Calculated properties

r2SCAN+rVV10 run on bare W(110), Mo(CO)6 adsorbed on a full inhibitor layer of benzenethiol (bound by PhSH → C6H5S* + ½ H2; 2.0 per nm²), less one molecule per cell,, 1.48 nm² cell (remark: not checked against measurements; the adsorbed molecule has taken so much charge that it has all but reacted) finished: molecular adsorption energy (negative if bound) = -5.50 eV
transition-state theory on optB88-vdW//r2SCAN+rVV10 run on clean Cu(110) surface, reaction [C4H9S]* + MoO2Cl2 → Cl* + [C4H9S]MoO2Cl at a full inhibitor layer of butanethiol (bound by BuSH → C4H9S* + ½ H2; 5.6 per nm²), in-plane cell area 1.08 nm², pressure of the gas 10 Pa (remark: not checked against measurements; a lower path may exist; from a constrained structure, not a true saddle; the top may be a constrained point on the way into the layer; with estimated vibrations) finished: log10 of the net rate per site in s⁻¹, ignoring competing reactions (250 °C) = -22.1, log10 of the net rate per site in s⁻¹, ignoring competing reactions (400 °C) = -17.1, log10 of the net rate per site in s⁻¹, ignoring competing reactions (550 °C) = -13.9
transition-state theory on optB88-vdW//r2SCAN+rVV10 run on amorphous HfO2 with 6.7 OH per nm², reaction O-H* + HfCp(NMe2)3 → O-Hf(C5H5)(NMe2)2* + HNMe2 (HfCp(NMe2)3 = (cyclopentadienyl)tris(dimethylamido)hafnium) at a full inhibitor layer of acetic acid (bound by AcOH + OH* → C2H3O2* + H2O; 6.7 per nm²), less one molecule per cell,, 1.19 nm² cell, gas at 10 Pa (remark: not checked against measurements; a surface atom is drawn up, over an unknown barrier; from a constrained structure, not a true saddle; one patch of a glass that a learned potential made; other bonds change too; the inhibitors move aside, over an unknown barrier; the separated products may be too high; the top may be a constrained point on the way into the layer; with estimated vibrations) finished: log10 of the net rate per site in s⁻¹, ignoring competing reactions (150 °C) = -19.9, log10 of the net rate per site in s⁻¹, ignoring competing reactions (250 °C) = -17.4, log10 of the net rate per site in s⁻¹, ignoring competing reactions (350 °C) = -15.8
transition-state theory on r2SCAN+rVV10 run on Si(100)-(2×1), with one NH2 and one H on each dimer, and every NH2 on the same side of the row, reaction [C4H9S]* + HfCl4 → Cl* + [C4H9S]HfCl3 at a full inhibitor layer of butanethiol (bound by BuSH + NH2* → C4H9S* + NH3; 3.4 per nm²), 1.18 nm² cell, gas at 10 Pa (remark: not checked against measurements; an unconfirmed saddle; the separated products may be too high; with estimated vibrations) finished: log10 of the net rate per site in s⁻¹, ignoring competing reactions (150 °C) = -7.0, log10 of the net rate per site in s⁻¹, ignoring competing reactions (250 °C) = -5.7, log10 of the net rate per site in s⁻¹, ignoring competing reactions (350 °C) = -4.7
r2SCAN+rVV10 run on hydroxylated wurtzite ZnO(0001), with 5.6 bridging OH per nm², reaction O-H* + Ru(dmbd)(CO)3 → O-Ru(CO)3(dmbd·H)* (Ru(dmbd)(CO)3 = tricarbonyl(2,3-dimethylbutadiene)ruthenium), 1.08 nm² cell (remark: not checked against measurements; the polar slab has an unscreened field) finished: reaction energy (from the separated reactants to the adsorbed products, with the surface annealed) = -0.98 eV
optB88-vdW//r2SCAN+rVV10 run on Ru(0001) slab carrying a complete H adlayer in the fcc hollows, reaction Ru(tmm)(CO)3 → C7H5O3Ru* + H* (by C-H scission; Ru(tmm)(CO)3 = tricarbonyl(trimethylenemethane)ruthenium), supercell area of 1.01 nm² (remark: r2SCAN+rVV10 missed its lab check on barriers) finished: activation barrier (from the adsorbed state) = 2.07 eV, transition-state energy (relative to the separated reactants) = 1.50 eV
transition-state theory on rev-vdW-DF2//r2SCAN+rVV10 run on amorphous SiO2 with 4.1 OH per nm², (cyclopentadienyl)tris(dimethylamido)zirconium adsorbed on a full inhibitor layer of (dimethylamino)trimethylsilane (bound by SiMe3(NMe2) + H* → SiC3H9* + C2H7N; 2.8 per nm²), less one molecule per cell,, 1.45 nm² cell, gas at 10 Pa (remark: not checked against measurements; one patch of a glass that a learned potential made; the slab has a lower form; with estimated vibrations) finished: log10 of the equilibrium fractional coverage by the intact molecule, ignoring reactions (250 °C) = -9.3
transition-state theory on ωB97M-V//r2SCAN+rVV10 run on amorphous Si3N4 with 4.3 NH2 and 4.3 NH per nm², reaction Ru(acac)2(CO)2 → Ru(acac)2(CO)* + CO (Ru(acac)2(CO)2 = bis(acetylacetonato)dicarbonylruthenium), 2.33 nm² cell, gas at 10 Pa (remark: r2SCAN+rVV10 missed its lab check on sticking probabilities; its edge-sharing tetrahedra may be unusually reactive; one patch of a glass that a learned potential made; the saddle may be that of another motion; the slab has a lower form; with estimated vibrations) finished: log10 of the rate constant of the reaction from the adsorbed state in s⁻¹ (250 °C) = -4.0
transition-state theory on optB88-vdW//r2SCAN+rVV10 run on disordered RuO₂/Ru(0001) with 3.8 OH nm⁻², a stand-in for ruthenium's native oxide, tricarbonyl(trimethylenemethane)ruthenium adsorbed on a full inhibitor layer of butylphosphonic acid (bound by BuPO3H2 + OH* → PC4H10O3* + H2O; 3.8 per nm²), in-plane cell area 1.57 nm², pressure of the gas 10 Pa (remark: not checked against measurements; its electronic state is in doubt; one patch of a glass that a learned potential made; with estimated vibrations) finished: log10 of the equilibrium fractional coverage by the intact molecule, ignoring reactions (250 °C) = -6.1
r2SCAN+rVV10 run on amorphous MoO₃, OH coverage 4.1 nm⁻² (native MoOx model), reaction C4H12NOSi* + H* → C4H13NOSi at a full inhibitor layer of bis(dimethylamino)dimethylsilane (bound by SiMe2(NMe2)2 + H* → SiC4H12N* + C2H7N; 2.0 per nm²), supercell area of 1.46 nm² (remark: one patch of a glass that a learned potential made) finished: Bader charge of the reacting Mo atom at the transition state = 2.82 e, Bader charge of the reacting H atom at the transition state = 0.64 e
transition-state theory on r2SCAN+rVV10 run on amorphous Al2O3 with 7.2 F per nm², reaction HfCl4 → HfCl3* + Cl* at a full inhibitor layer of aniline (bound by aniline → aniline*; 0.9 per nm²), 1.11 nm² cell, gas at 10 Pa (remark: not checked against measurements; one patch of a glass that a learned potential made; the slab has a lower form; with estimated vibrations) finished: log10 of the prefactor of the reaction from the adsorbed state in s⁻¹ (250 °C) = 13.6, log10 of the rate constant of the reaction from the adsorbed state in s⁻¹ (250 °C) = 11.0
rev-vdW-DF2//r2SCAN+rVV10 run on clean TiN(100) surface, reaction [C4H9S]* + AlH3(NMe3) → H* + [C4H9S]AlH2(NMe3) (AlH3(NMe3) = trihydrido(trimethylamine)aluminium) at a full inhibitor layer of butanethiol (bound by BuSH → C4H9S* + ½ H2; 5.6 per nm²), less one molecule per cell,, supercell area of 1.78 nm² (remark: not checked against measurements; from a constrained structure, not a true saddle; the products lie above the transition state; the reference layer relaxed to a lower form; the top may be a constrained point on the way into the layer) finished: transition-state energy (relative to the separated reactants) = 0.22 eV
r2SCAN+rVV10 run on clean Mo(110) surface, reaction [C6H5N]H* + InCp → [C6H5N]In* + CpH (InCp = (cyclopentadienyl)indium) at a full inhibitor layer of aniline (bound by aniline → C6H6N* + ½ H2; 2.6 per nm²), supercell area of 1.54 nm² (remark: an unconfirmed saddle) finished: Bader charge of the reacting N atom at the transition state = -1.25 e, Bader charge of the reacting H atom at the transition state = 0.29 e, Bader charge of the reacting In atom at the transition state = 0.66 e, Bader charge of the reacting C atom at the transition state = -0.17 e
rev-vdW-DF2//r2SCAN+rVV10 run on bare Rh(111), reaction RuO4 → RuO3* + O*, 0.99 nm² cell (remark: not checked against measurements; its electronic state is in doubt; r2SCAN+rVV10's magnetism here may be an artefact) finished: reaction energy (from the separated reactants to the adsorbed products, with the surface annealed) = -3.61 eV